DFT results

RPBE run on interstitial C at the asymmetric 61.9° grain boundary (1 -5 5)/(-7 -1 1) (Σ17) in fluorite CoSi2, site ranked 35 of 107 from the most stable by a learned potential, 0.99 solute atoms per nm² (remark: not checked against measurements; it moved off that site as it relaxed; may depend on the cell's size) finished: segregation energy with the solute's ground-state site in bulk CoSi₂ taken as zero (negative when bound) = -0.12 eV